{"formula": "cubic ScRhBi", "sg": "No. 216", "xc": "DFT-r2SCAN", "minimum over directions of the r2SCAN phonon-limited resistivity ρ at 300 K [μΩ cm]": 30.39}
{"formula": "orthorhombic LaNiAl4", "sg": "No. 63", "xc": "DFT-r2SCAN", "minimum over directions of the r2SCAN phonon-limited resistivity ρ at 300 K [μΩ cm]": 15.79, "ρ_max/ρ_min over crystal directions in r2SCAN": 2.62, "ρph(77 K) from Ziman's resistivity formula [μΩ cm]": 3.42, "temperature coefficient of resistivity (TCR) due to electron-phonon scattering at 300 K, calculated with r2SCAN [% per K]": 0.373, "electron transport lifetime τtr at 300 K (Drude model, r2SCAN) [fs]": 12.1, "intraband plasma energy at the r2SCAN level [eV]": 4.06}
{"formula": "hexagonal Li2CuP", "sg": "No. 194", "xc": "DFT-r2SCAN", "minimum over directions of the r2SCAN phonon-limited resistivity ρ at 300 K [μΩ cm]": 22.41}
{"formula": "half-Heusler MgCuSn", "xc": "DFT-r2SCAN", "minimum over directions of the r2SCAN phonon-limited resistivity ρ at 300 K [μΩ cm]": 5.81}
{"formula": "tetragonal Sc2O", "sg": "No. 141", "xc": "DFT-r2SCAN", "minimum over directions of the r2SCAN phonon-limited resistivity ρ at 300 K [μΩ cm]": 40.09}
{"formula": "tetragonal La2MgSn2", "sg": "No. 127", "xc": "DFT-r2SCAN", "minimum over directions of the r2SCAN phonon-limited resistivity ρ at 300 K [μΩ cm]": 60.82, "ρ_max/ρ_min over crystal directions in r2SCAN": 1.28, "phonon contribution to the resistivity at 77 K (Ziman formula, r2SCAN meta-GGA) [μΩ cm]": 13.54, "temperature coefficient of resistivity (TCR) due to electron-phonon scattering at 300 K, calculated with r2SCAN [% per K]": 0.349, "electron transport lifetime τtr at 300 K (Drude model, r2SCAN) [fs]": 13.7, "intraband plasma energy at the r2SCAN level [eV]": 2.24}
{"formula": "cubic Li2AgAu", "sg": "No. 225", "xc": "DFT-r2SCAN", "minimum over directions of the r2SCAN phonon-limited resistivity ρ at 300 K [μΩ cm]": 8.24, "ρ_max/ρ_min over crystal directions in r2SCAN": 1, "phonon contribution to the resistivity at 77 K (Ziman formula, r2SCAN meta-GGA) [μΩ cm]": 1.64, "temperature coefficient of resistivity (TCR) due to electron-phonon scattering at 300 K, calculated with r2SCAN [% per K]": 0.361, "electron transport lifetime τtr at 300 K (Drude model, r2SCAN) [fs]": 11.1, "intraband plasma energy at the r2SCAN level [eV]": 7.30}
{"formula": "tetragonal ZrCuSn2", "sg": "No. 129", "xc": "DFT-r2SCAN", "minimum over directions of the r2SCAN phonon-limited resistivity ρ at 300 K [μΩ cm]": 24.37}
{"formula": "cubic LiPt2Be", "sg": "No. 225", "xc": "DFT-r2SCAN", "minimum over directions of the r2SCAN phonon-limited resistivity ρ at 300 K [μΩ cm]": 2.69, "ρ_max/ρ_min over crystal directions in r2SCAN": 1, "ρph(77 K) from Ziman's resistivity formula [μΩ cm]": 0.39, "temperature coefficient of resistivity (TCR) due to electron-phonon scattering at 300 K, calculated with r2SCAN [% per K]": 0.397, "electron transport lifetime τtr at 300 K (Drude model, r2SCAN) [fs]": 30.0, "intraband plasma energy at the r2SCAN level [eV]": 7.79}
{"formula": "orthorhombic Pd2Hg", "sg": "No. 71", "xc": "DFT-r2SCAN", "minimum over directions of the r2SCAN phonon-limited resistivity ρ at 300 K [μΩ cm]": 2.66, "ρ_max/ρ_min over crystal directions in r2SCAN": 1.36, "ρph(77 K) from Ziman's resistivity formula [μΩ cm]": 0.57, "temperature coefficient of resistivity (TCR) due to electron-phonon scattering at 300 K, calculated with r2SCAN [% per K]": 0.349, "electron transport lifetime τtr at 300 K (Drude model, r2SCAN) [fs]": 39.3, "intraband plasma energy at the r2SCAN level [eV]": 6.49}
{"formula": "cubic Pd4Cu3In", "sg": "No. 229", "xc": "DFT-r2SCAN", "minimum over directions of the r2SCAN phonon-limited resistivity ρ at 300 K [μΩ cm]": 4.45, "ρ_max/ρ_min over crystal directions in r2SCAN": 1, "phonon contribution to the resistivity at 77 K (Ziman formula, r2SCAN meta-GGA) [μΩ cm]": 0.86, "temperature coefficient of resistivity (TCR) due to electron-phonon scattering at 300 K, calculated with r2SCAN [% per K]": 0.349, "Drude scattering time τ at 300 K [fs]": 50.7, "intraband plasma energy at the r2SCAN level [eV]": 4.66}
{"formula": "YCuSi", "sg": "P63/mmc", "xc": "DFT-r2SCAN", "minimum over directions of the r2SCAN phonon-limited resistivity ρ at 300 K [μΩ cm]": 36.49, "ρ_max/ρ_min over crystal directions in r2SCAN": 2.53, "phonon contribution to the resistivity at 77 K (Ziman formula, r2SCAN meta-GGA) [μΩ cm]": 6.21, "temperature coefficient of resistivity (TCR) due to electron-phonon scattering at 300 K, calculated with r2SCAN [% per K]": 0.37, "electron transport lifetime τtr at 300 K (Drude model, r2SCAN) [fs]": 13.3, "intraband plasma energy at the r2SCAN level [eV]": 2.84}
{"formula": "hexagonal CaPt2B", "sg": "No. 180", "xc": "DFT-r2SCAN", "minimum over directions of the r2SCAN phonon-limited resistivity ρ at 300 K [μΩ cm]": 32.15, "ρ_max/ρ_min over crystal directions in r2SCAN": 2.82, "phonon contribution to the resistivity at 77 K (Ziman formula, r2SCAN meta-GGA) [μΩ cm]": 9.17, "phonon-limited (1/ρ)(dρ/dT) at T = 300 K [% per K]": 0.392, "electron transport lifetime τtr at 300 K (Drude model, r2SCAN) [fs]": 7.7, "intraband plasma energy at the r2SCAN level [eV]": 3.35}
{"formula": "tetragonal SrCu2GeAs", "sg": "No. 107", "xc": "DFT-r2SCAN", "minimum over directions of the r2SCAN phonon-limited resistivity ρ at 300 K [μΩ cm]": 16.97, "ρ_max/ρ_min over crystal directions in r2SCAN": 1.26, "phonon contribution to the resistivity at 77 K (Ziman formula, r2SCAN meta-GGA) [μΩ cm]": 3.46, "temperature coefficient of resistivity (TCR) due to electron-phonon scattering at 300 K, calculated with r2SCAN [% per K]": 0.351, "electron transport lifetime τtr at 300 K (Drude model, r2SCAN) [fs]": 13.3, "intraband plasma energy at the r2SCAN level [eV]": 4.49}
{"formula": "Rh2Pd2Be3Al", "sg": "P4/mmm", "xc": "DFT-r2SCAN", "minimum over directions of the r2SCAN phonon-limited resistivity ρ at 300 K [μΩ cm]": 4.39, "ρ_max/ρ_min over crystal directions in r2SCAN": 1.2, "phonon contribution to the resistivity at 77 K (Ziman formula, r2SCAN meta-GGA) [μΩ cm]": 0.46, "phonon-limited (1/ρ)(dρ/dT) at T = 300 K [% per K]": 0.42, "electron transport lifetime τtr at 300 K (Drude model, r2SCAN) [fs]": 32.5, "intraband plasma energy at the r2SCAN level [eV]": 5.69}
{"formula": "hexagonal Ca3RhPt2Cd3", "sg": "No. 189", "xc": "DFT-r2SCAN", "minimum over directions of the r2SCAN phonon-limited resistivity ρ at 300 K [μΩ cm]": 14.48, "ρ_max/ρ_min over crystal directions in r2SCAN": 1.53, "phonon contribution to the resistivity at 77 K (Ziman formula, r2SCAN meta-GGA) [μΩ cm]": 3.21, "temperature coefficient of resistivity (TCR) due to electron-phonon scattering at 300 K, calculated with r2SCAN [% per K]": 0.348, "Drude scattering time τ at 300 K [fs]": 27.6, "intraband plasma energy at the r2SCAN level [eV]": 3.29}
{"formula": "tetragonal SrPtAl4Si2", "sg": "No. 123", "xc": "DFT-r2SCAN", "minimum over directions of the r2SCAN phonon-limited resistivity ρ at 300 K [μΩ cm]": 25.37, "ρ_max/ρ_min over crystal directions in r2SCAN": 1.69, "phonon contribution to the resistivity at 77 K (Ziman formula, r2SCAN meta-GGA) [μΩ cm]": 3.56, "temperature coefficient of resistivity (TCR) due to electron-phonon scattering at 300 K, calculated with r2SCAN [% per K]": 0.391, "electron transport lifetime τtr at 300 K (Drude model, r2SCAN) [fs]": 15.3, "intraband plasma energy at the r2SCAN level [eV]": 3.29}
{"formula": "ZrCoAl5", "sg": "P4/mmm", "xc": "DFT-r2SCAN", "minimum over directions of the r2SCAN phonon-limited resistivity ρ at 300 K [μΩ cm]": 8.09, "ρ_max/ρ_min over crystal directions in r2SCAN": 1.8, "phonon contribution to the resistivity at 77 K (Ziman formula, r2SCAN meta-GGA) [μΩ cm]": 0.89, "temperature coefficient of resistivity (TCR) due to electron-phonon scattering at 300 K, calculated with r2SCAN [% per K]": 0.40, "electron transport lifetime τtr at 300 K (Drude model, r2SCAN) [fs]": 22.0, "intraband plasma energy at the r2SCAN level [eV]": 4.84}
{"formula": "ThSiH", "sg": "Cmcm", "xc": "DFT-r2SCAN", "minimum over directions of the r2SCAN phonon-limited resistivity ρ at 300 K [μΩ cm]": 11.96, "ρ_max/ρ_min over crystal directions in r2SCAN": 2.43, "phonon contribution to the resistivity at 77 K (Ziman formula, r2SCAN meta-GGA) [μΩ cm]": 2.79, "temperature coefficient of resistivity (TCR) due to electron-phonon scattering at 300 K, calculated with r2SCAN [% per K]": 0.40, "Drude scattering time τ at 300 K [fs]": 9.8, "intraband plasma energy at the r2SCAN level [eV]": 5.04}
{"formula": "L10 PdZn", "xc": "DFT-r2SCAN", "minimum over directions of the r2SCAN phonon-limited resistivity ρ at 300 K [μΩ cm]": 2.70, "ρ_max/ρ_min over crystal directions in r2SCAN": 1.85, "phonon contribution to the resistivity at 77 K (Ziman formula, r2SCAN meta-GGA) [μΩ cm]": 0.71, "temperature coefficient of resistivity (TCR) due to electron-phonon scattering at 300 K, calculated with r2SCAN [% per K]": 0.35, "Drude scattering time τ at 300 K [fs]": 22.8, "intraband plasma energy at the r2SCAN level [eV]": 7.43}
{"formula": "cubic CaMg2", "sg": "No. 227", "xc": "DFT-r2SCAN", "minimum over directions of the r2SCAN phonon-limited resistivity ρ at 300 K [μΩ cm]": 9.31, "ρ_max/ρ_min over crystal directions in r2SCAN": 1, "ρph(77 K) from Ziman's resistivity formula [μΩ cm]": 1.30, "temperature coefficient of resistivity (TCR) due to electron-phonon scattering at 300 K, calculated with r2SCAN [% per K]": 0.37, "electron transport lifetime τtr at 300 K (Drude model, r2SCAN) [fs]": 18.8, "intraband plasma energy at the r2SCAN level [eV]": 5.28}
{"formula": "rhombohedral Li3Al2", "sg": "No. 166", "xc": "DFT-r2SCAN", "minimum over directions of the r2SCAN phonon-limited resistivity ρ at 300 K [μΩ cm]": 9.79, "ρ_max/ρ_min over crystal directions in r2SCAN": 1.26, "phonon contribution to the resistivity at 77 K (Ziman formula, r2SCAN meta-GGA) [μΩ cm]": 1.03, "temperature coefficient of resistivity (TCR) due to electron-phonon scattering at 300 K, calculated with r2SCAN [% per K]": 0.405, "electron transport lifetime τtr at 300 K (Drude model, r2SCAN) [fs]": 16.3, "intraband plasma energy at the r2SCAN level [eV]": 5.35}
{"formula": "Th4AlSn", "sg": "I422", "xc": "DFT-r2SCAN", "minimum over directions of the r2SCAN phonon-limited resistivity ρ at 300 K [μΩ cm]": 27.09}
{"formula": "LiPtCu6", "sg": "P4/mmm", "xc": "DFT-r2SCAN", "minimum over directions of the r2SCAN phonon-limited resistivity ρ at 300 K [μΩ cm]": 3.80, "ρ_max/ρ_min over crystal directions in r2SCAN": 1.23, "ρph(77 K) from Ziman's resistivity formula [μΩ cm]": 0.62, "temperature coefficient of resistivity (TCR) due to electron-phonon scattering at 300 K, calculated with r2SCAN [% per K]": 0.368, "electron transport lifetime τtr at 300 K (Drude model, r2SCAN) [fs]": 33.7, "intraband plasma energy at the r2SCAN level [eV]": 5.99}